Computed values

r2SCAN+rVV10 shifted to the HSE06 gap gives tetragonal Mg3GeTe4 [I-42m, #121] an ordinary refractive index at 589 nm of 3.22 and a refractive index at 589 nm for light polarized along c of 3.00.
r2SCAN+U shifted to the HSE06 gap predicts that triclinic MoHg3Se2F6 [P-1, #2] has an index of refraction at 27° to the a-axis for a wavelength of 589 nm of 2.15, a principal refractive index at 589 nm (4° from b) of 2.33 and a refractive index at 589 nm at 46° to the c axis of 2.48.
r2SCAN+rVV10 shifted to the HSE06 gap gives AsTe [C2] a refractive index at 589 nm at 41° to the c axis of 3.42, an index of refraction at 41° to the a-axis for a wavelength of 589 nm of 4.87 and a nb(589 nm) of 6.00.
r2SCAN shifted to the HSE06 gap gives Li2GdYF8 [I-4] an ordinary refractive index at 589 nm of 1.46 and a refractive index at 589 nm for light polarized along c of 1.47.
r2SCAN+rVV10 shifted to the HSE06 gap gives rhombohedral TmDy3Na4Se8 [R-3m, #166] an ordinary refractive index at 589 nm of 2.58 and a refractive index at 589 nm for light polarized along c of 2.40.
r2SCAN+rVV10 shifted to the HSE06 gap gives hexagonal SnBaSeS [P6_3mc, #186] an ordinary refractive index at 589 nm of 3.78 and a refractive index at 589 nm for light polarized along c of 3.12.
r2SCAN+U shifted to the HSE06 gap gives NaLiMnO3 [C2/m] a n(589 nm, E ⊥ ab) of 2.13, a nb(589 nm) of 2.28 and an a-axis refractive index at 589 nm of 2.36.
r2SCAN shifted to the HSE06 gap gives AgVTeO5 [P21/c] a principal refractive index at 589 nm (axis nearly normal to the ab plane) of 2.21, a nb(589 nm) of 2.21 and an index of refraction at 7° to the a-axis for a wavelength of 589 nm of 2.35.
r2SCAN+U+rVV10 shifted to the HSE06 gap gives rhombohedral WHgCs2Cl6 [R-3m, #166] an ordinary refractive index at 589 nm of 1.84 and a refractive index at 589 nm for light polarized along c of 1.81.
r2SCAN shifted to the HSE06 gap gives Na2InPuF8 [Pmmm] an a-axis refractive index at 589 nm of 1.55, a nb(589 nm) of 1.50 and a refractive index at 589 nm for light polarized along c of 1.55.
r2SCAN shifted to the HSE06 gap gives tetragonal ZnSb2O4 (zinc antimonite) [P4_2/mbc, #135] an ordinary refractive index at 589 nm of 2.16 and a refractive index at 589 nm for light polarized along c of 2.22.
r2SCAN+rVV10 shifted to the HSE06 gap gives monoclinic SnLiCsS2 [C2/m, #12] an a-axis refractive index at 589 nm of 2.30, a nb(589 nm) of 2.43 and a n(589 nm, E ⊥ ab) of 2.79.
r2SCAN+rVV10 shifted to the HSE06 gap predicts that monoclinic Ge2SeS3 [Cm, #8] has an index of refraction at 5° to the a-axis for a wavelength of 589 nm of 2.20, a principal refractive index at 589 nm (axis nearly normal to the ab plane) of 2.30 and a nb(589 nm) of 2.55.
r2SCAN+U shifted to the HSE06 gap predicts that MnRhGeO6 [P42nm] has an ordinary refractive index at 589 nm of 2.35 and a refractive index at 589 nm for light polarized along c of 1.59.
r2SCAN+rVV10 shifted to the HSE06 gap gives orthorhombic ZrZnSr2Se5 [Cmc2_1, #36] an a-axis refractive index at 589 nm of 3.35, a nb(589 nm) of 3.06 and a refractive index at 589 nm for light polarized along c of 2.88.
r2SCAN+U shifted to the HSE06 gap predicts that triclinic VSnBaF6 [P1, #1] has an index of refraction at 43° to the a-axis for a wavelength of 589 nm of 1.70, an index of refraction at 49° to the a-axis for a wavelength of 589 nm of 1.72 and a principal refractive index at 589 nm (21° from b) of 1.75.
r2SCAN shifted to the HSE06 gap gives TlCrO4 [Pnma] an a-axis refractive index at 589 nm of 2.41, a nb(589 nm) of 2.34 and a refractive index at 589 nm for light polarized along c of 2.36.
r2SCAN+U+rVV10 shifted to the HSE06 gap gives triclinic FeTlCl5 [P-1, #2] an index of refraction at 34° to the a-axis for a wavelength of 589 nm of 1.93, a principal refractive index at 589 nm (47° from b) of 2.00 and a n (λ = 589 nm, E along another direction 47° from b) of 2.16.
r2SCAN shifted to the HSE06 gap gives tetragonal KH4F5 [I4_1/a, #88] an ordinary refractive index at 589 nm of 1.30 and a refractive index at 589 nm for light polarized along c of 1.29.
r2SCAN shifted to the HSE06 gap predicts that orthorhombic PdSiSe [Pca2_1, #29] has an a-axis refractive index at 589 nm of 4.90, a nb(589 nm) of 5.63 and a refractive index at 589 nm for light polarized along c of 4.97.
r2SCAN shifted to the HSE06 gap predicts that Sm3MgAlS7 [P63] has an ordinary refractive index at 589 nm of 2.56 and a refractive index at 589 nm for light polarized along c of 2.55.
r2SCAN shifted to the HSE06 gap predicts that rhombohedral CsUO2(NO3)3 (cesium uranyl nitrate) [R-3c, #167] has an ordinary refractive index at 589 nm of 1.70 and a refractive index at 589 nm for light polarized along c of 1.54.
r2SCAN+U shifted to the HSE06 gap gives Ra2NbVO6 [I4/mmm] an ordinary refractive index at 589 nm of 2.35 and a refractive index at 589 nm for light polarized along c of 2.32.
r2SCAN+rVV10 shifted to the HSE06 gap predicts that tetragonal Na2CsPSe4 [I-42m, #121] has an ordinary refractive index at 589 nm of 2.16 and a refractive index at 589 nm for light polarized along c of 2.13.